Computed values

PET-OMat-S (machine-learned potential) run on BeCd5Se2Te4 (P3m1) (remark: without LO-TO splitting) finished: ω_max(Γ) = 443 1/cm
PBEsol run on ordered PbGe0.4Si0.6 (R3m) (remark: without LO-TO splitting) finished: ω_max(Γ) = 521 1/cm